Computed values

1. MgN3SrV [#4]: r2SCAN meta-GGA strength of the strongest infrared line 1854 km/mol per formula unit, strength per volume of all the infrared lines 92.50 km/mol per Å³, share of the strongest infrared line in the strength of all 23 %, highest vibration at Γ, without the longitudinal shift 878 cm⁻¹
2. AlU3O6(OH)6 [R-3]: PBEsol+U strength of the strongest infrared line 5732 km/mol per formula unit, strength per volume of all the infrared lines 100.24 km/mol per Å³, share of the strongest infrared line in the strength of all 23 %, highest vibration at Γ, without the longitudinal shift 3304 cm⁻¹